DFT-r2SCAN run on Mg4Pd15Cu in P4/mmm finished: CIELAB lightness = 82, a* (CIELAB colour) = 2, CIE 1976 b* coordinate = -1, CIELAB chroma C* = 2
DFT-r2SCAN run on La8CoSn2 in C2/m, #12 finished: atomic volume = 31 A^3/atom